We ran B3LYP-D4/C-PCM with 12 explicit outer waters on [Ge(C6H5O)(OH)5]2- (solvent: water) (octahedral, singlet, ligand bound by 1 phenolic O; ligand, in any protonation state: phenolate) and found that its mean interatomic distance from Ge to the ligand's phenolic O is 1.952 angstrom, its mean Ge–OH bond distance is 1.912 angstrom, its number of solute–H···OH₂ hydrogen bonds to the outer waters is 3 and its count of accepted hydrogen bonds from outer-sphere water is 10.